Computed values

According to MACE-MPA-0 (machine-learned potential), AlCuNiCo [P4mm] has a frequency of the lowest Γ-point optical mode (negative values denote imaginary frequencies) of 164.9 cm^-1.

At the PET-OMat-S (machine-learned potential) level, Pd2RuPtSi8 [Pmm2] shows a frequency of the lowest Γ-point optical mode (negative values denote imaginary frequencies) of 45.74 cm^-1.

According to GGA-PBEsol, Rb2SiF6 [Fm-3m] has a frequency of the lowest Γ-point optical mode (negative values denote imaginary frequencies) of 68.50 cm^-1, an ε∞ (isotropic average) of 1.956, a long-wavelength index of refraction (isotropic average) of 1.399 and a signed birefringence (nε − nω) of 0.000. Experiment gives it a refractive index of 1.3534 (at 589 nm).

At the GGA-PBEsol level, Zn2SeTe [Pmn2_1] shows a frequency of the lowest Γ-point optical mode (negative values denote imaginary frequencies) of 42.35 cm^-1.

According to PET-OMat-S (machine-learned potential), MgPbSSe [Pmm2] has a frequency of the lowest Γ-point optical mode (negative values denote imaginary frequencies) of 69.88 cm^-1.

According to PET-OMAD-S (machine-learned potential), PtMg2Li [Fm-3m] (+0.5% (001) biaxial strain) has a frequency of the lowest Γ-point optical mode (negative values denote imaginary frequencies) of 155.9 cm^-1.

According to rigid-ion Morse (force field), ZnMgO2 [Cmmm] (+0.8% (001) biaxial strain) has a frequency of the lowest Γ-point optical mode (negative values denote imaginary frequencies) of 64.19 cm^-1.

At the MACE-MPA-0 (machine-learned potential) level, trigonal Se [P3_121] shows a frequency of the lowest Γ-point optical mode (negative values denote imaginary frequencies) of 60.18 cm^-1.

According to LDA, BC2As [Pmm2] has a frequency of the lowest Γ-point optical mode (negative values denote imaginary frequencies) of 358.8 cm^-1.

At the MACE-MPA-0+D3(BJ) (machine-learned potential) level, SnCSi2O8 [P3] shows a frequency of the lowest Γ-point optical mode (negative values denote imaginary frequencies) of -108.4 cm^-1.

At the RPBE level, BaAl4 [I4/mmm] shows a frequency of the lowest Γ-point optical mode (negative values denote imaginary frequencies) of 75.56 cm^-1.

According to GGA-PBEsol, MgCaTe2 [P3m1] (+3.6% (0001) biaxial strain) has a frequency of the lowest Γ-point optical mode (negative values denote imaginary frequencies) of 35.26 cm^-1, an ε∞ (isotropic average) of 5.090 and a long-wavelength index of refraction (isotropic average) of 2.256.

According to PET-MAD-S 1.6 (machine-learned potential), Cd2Be2SeTe3 [R3m] has a frequency of the lowest Γ-point optical mode (negative values denote imaginary frequencies) of 30.67 cm^-1.

According to GGA-PBEsol, Al3Pt2 [P-3m1] has a frequency of the lowest Γ-point optical mode (negative values denote imaginary frequencies) of 111.1 cm^-1.

According to PET-OMat-S (machine-learned potential), Ti2Ta2Si3Ge [Pm] has a frequency of the lowest Γ-point optical mode (negative values denote imaginary frequencies) of 91.47 cm^-1.

At the PET-MAD-S 1.6 (machine-learned potential) level, MoP [P-6m2] (-1.6% (0001) biaxial strain) shows a frequency of the lowest Γ-point optical mode (negative values denote imaginary frequencies) of 346.9 cm^-1.